When a TiO2(112) (I41/amd)/ML WS2 junction is calculated with r2SCAN+rVV10 (remark: carriers leaked into the film; this method missed its lab check), the electronic permittivity of the film along the normal is 5.97.
When the orthorhombic Y3TaO7(010)/orthorhombic Bi2GeO5(100) heterojunction is calculated with r2SCAN+rVV10 with HSE06 band edges, the valence offset (film less substrate) is -0.13 eV.
When a cubic MgAl2O4(100)/hexagonal WC(10-10) junction is calculated with r2SCAN+rVV10 (remark: an idealized interface; this method failed its lab check), the inverse interface capacitance with frozen ions is 1.9 m²/F and the added equivalent oxide thickness with frozen ions is 0.6 Å.
We ran r2SCAN+rVV10 with HSE06 band edges on Fm-3m PbS(100) on Cmme Pb2OClF(010) and found that its valence offset (film less substrate) is 2.72 eV.
We ran HSE06 with r2SCAN's spin-orbit shift on a SnSb2Te4/InSe heterobilayer and found that its computed lower sheet's gap is 2.388 eV and its computed upper sheet's gap is 0.585 eV.
When the tetragonal LaCuOSe(102)/orthorhombic ZnSb(010) heterojunction is calculated with r2SCAN+rVV10 with HSE06 band edges, the valence offset (film less substrate) is -0.68 eV.
We ran r2SCAN+rVV10 with HSE06 band edges on tetragonal Sr2Nb5O9(001) deposited on tetragonal MgF2(100) (remark: this method failed a lab check: a barrier's change between two metals on one substrate) and found that its electron barrier is 0.77 eV and its hole barrier is 8.86 eV.
We ran r2SCAN+rVV10 on a L12 NbRh3(110)/trigonal Si3N4(10-10) junction (remark: this method failed a lab check: work of separation) and found that its work of separation is 3.45 J/m².
We ran r2SCAN+rVV10 on a rhombohedral Al2O3(0001)/tetragonal TiAl(101) junction (remark: this method missed its lab check) and found that its static permittivity of the film's bulk crystal along the normal is 11.2 and its electronic permittivity of the film's bulk crystal along the normal is 3.08.
When Mg_Ga at the TiN(111)/GaN(10-10) interface (incorporated dose: 3.03x10^14 at/cm2) is calculated with DFT-r2SCAN (remark: the reference site may not be converged; a lone dopant may differ; an idealized interface; this method failed its lab check on Si and Ge), the segregation energy (from the interior of GaN) is -1.74 eV.
When a tetragonal TaTe4(100)/trigonal Co2AlSi2(11-20) junction is calculated with r2SCAN+rVV10, the work of separation is 1.08 J/m², the shortest distance across is 2.50 Å and the contact potential is -0.18 eV.
We ran r2SCAN+rVV10 on a rhombohedral LiTaO3(11-20)/CaF2-type NiSi2(110) junction (remark: carriers leaked into the film; it rests on a soft mode; this method missed its lab check) and found that its static permittivity of the film along the normal is 52.3.
We ran r2SCAN+rVV10 with HSE06 band edges on face-centered cubic Rh(111) deposited on trigonal CaZn2As2(0001) (remark: this method failed a lab check: a barrier's change between two metals on one substrate) and found that its electron barrier is 0.58 eV and its hole barrier is 0.63 eV.
When the interface between Sb(0001) and LaOBr(001) is calculated with r2SCAN+rVV10 (remark: this method failed a lab check: a work of adhesion's change between two substrates), the work of separation is 0.19 J/m², the work of adhesion (at most twice the metal's surface energy) is 0.19 J/m² and the contact angle is 112 degrees.
We ran r2SCAN+rVV10 with HSE06 band edges on the interface between Ni(111) and BaO(001) and found that its electron barrier is 1.33 eV.
When the cubic SrS(100)/trigonal Cs2PtC2(10-10) heterojunction is calculated with r2SCAN+rVV10 with HSE06 band edges, the valence offset (film less substrate) is -3.02 eV and the conduction offset (film less substrate) is -1.11 eV.
We ran r2SCAN+rVV10 on P6/mmm YSi2(10-11) on P63/mmc Er(0001) and found that its work of separation is 2.40 J/m², its shortest distance across is 2.81 Å and its contact potential is 0.72 eV.
When WRh3 on GaAs(001) is calculated with r2SCAN with HSE06 band edges (remark: this method failed its lab check), the electron barrier is 0.66 eV and the hole barrier is 0.56 eV.
We ran r2SCAN with HSE06 band edges on LaPt5 on top of β-Ga2O3(100) (remark: this method failed its lab check) and found that its electron barrier is 0.41 eV and its hole barrier is 3.78 eV.
We ran HSE06 + spin-orbit coupling on the junction between Si1−xGex (x = 0.84375) and Si1−xGex (x = 0.625), strained to Si0.5Ge0.5 (001) and found that its electron barrier from the first layer into the second is -0.086 eV, its hole barrier from the first layer into the second is 0.227 eV, its computed first layer's gap is 0.794 eV and its computed second layer's gap is 0.936 eV.
When a-HfO2 with a Pt3Si overlayer is calculated with r2SCAN with HSE06 band edges (remark: a learned potential made the glass; doubtful), the hole barrier is 3.044 eV.
We ran r2SCAN+rVV10 on a loellingite FeAs2(010)/tetragonal SrTiN2(001) junction and found that its work of separation is 0.69 J/m², its shortest distance across is 3.35 Å and its interface dipole is 2.16 eV.
We ran r2SCAN+rVV10 on a body-centered cubic Ra(110)/cubic LaP(100) junction (remark: this method failed a lab check: work of separation) and found that its work of separation is 0.96 J/m².
We ran DFT-r2SCAN on an a-SiO2/largely crystalline HfO2 stack with a dipole layer of 50% Po/50% Th oxide (remark: a learned potential made the glass) and found that its added thickness is 3.180 Å and its energy per cation from its crystalline oxide is 0.213 eV.
Experimentally, the interface of BaSnO3 with LaInO3 (perovskite) has a conduction band offset of 1.6 eV (in size, approximate). We ran r2SCAN+rVV10 on Pnma LaInO3(100) on Pm-3m BaSnO3(110) (remark: this method missed its lab check) and found that its valence offset (film less substrate) is 0.24 eV and its conduction offset (film less substrate) is 2.13 eV.
We ran r2SCAN+rVV10 with HSE06 band edges on cubic ThN(111) deposited on rhombohedral YOF(0001) (remark: this method failed a lab check: a barrier's change between two metals on one substrate) and found that its electron barrier is 3.22 eV and its hole barrier is 3.44 eV.
When the junction between BaZrxTi1−xO3 (x = 0.25) and PbHfO3, strained to NdScO3 (001) is calculated with a dielectric-dependent hybrid + spin-orbit coupling (remark: this method failed a lab check: barrier for electrons), the electron barrier from the first layer into the second is 0.380 eV.
When a tetragonal WSi2(101)/trigonal SrZn2As2(10-11) junction is calculated with r2SCAN+rVV10, the shortest distance across is 2.33 Å and the interface dipole is 1.69 eV.
When Bi in place of Ge or Si at the interface of Si on Si0.75Ge0.25(001) (1.66×10¹⁴ per cm²) is calculated with DFT-HSE06 (remark: the alloy is an ordered stand-in), the energy relative to the main interface site (in place of Ge, in the interior of Si0.75Ge0.25) is 0.00 eV, the energy relative to the main interface site (in place of Ge, in the third atomic layer of Si0.75Ge0.25) is 0.00 eV, the energy relative to the main interface site (in place of Ge, in the second atomic layer of Si0.75Ge0.25) is 0.00 eV and the energy relative to the main interface site (in place of Si, in the interior of Si) is 0.03 eV.
We ran r2SCAN+rVV10 on P4/mmm TiAl(101) on I41/amd Mg2NF(100) and found that its shortest distance across is 1.94 Å and its interface dipole is 1.81 eV.
When a tetragonal Mo3B2(100)/trigonal Mg3Nb6O11(01-12) junction is calculated with r2SCAN+rVV10 (remark: this method failed a lab check: work of separation), the work of separation is 3.09 J/m².
Experimentally, the interface of Si with GaAs has a conduction band offset of 0.19 eV (in size, (110) face, amorphous Si on GaAs(110), photoemission). We ran r2SCAN+rVV10 on the cubic Si(110)/cubic GaAs(110) heterojunction (remark: this method missed its lab check) and found that its conduction offset (film less substrate) is -0.44 eV.